DFT results

slab model of the orthorhombic Pbcn ZrO2 (011) surface (free-standing, 5 cation layers), indexed on a 5.0 × 5.6 × 5.2 Å cell, bare; HSE06 on r2SCAN+rVV10 geometries (remark: not checked against measurements; the Pbcn crystal isn't quite a minimum; it may have no barrier to the lower form; only metastable; the k-mesh can miss a band edge); bulk-referenced electron affinity (average of the two surfaces): 1.12 eV
vacuum-separated HfO2 (101) slab containing 8 cation planes and constructed from the non-centrosymmetric orthorhombic structure (space group Pca2_1), polar axis c, with 1 × (F⁻ added on the positive face and H⁺ added on the negative face) per 36 Å² cell; HSE06 on r2SCAN+rVV10 geometries (remark: not checked against measurements; sensitive to the arrangement of H; the k-mesh can miss a band edge); χ (bulk CBM, P⁺ surface): 1.74 eV; Eea relative to the bulk conduction-band edge (negatively polarised face): 0.74 eV
a free-standing (100) film of 6 cation layers cut from polar orthorhombic (Pca21) Hf0.5Zr0.5O2, polar axis c, Hf and Zr in alternate planes, at -1.5% biaxial strain, bare; r2SCAN+rVV10 (remark: not checked against measurements; the k-mesh can miss a band edge); χ (bulk CBM, P⁺ surface): 3.28 eV; Eea relative to the bulk conduction-band edge (negatively polarised face): 3.47 eV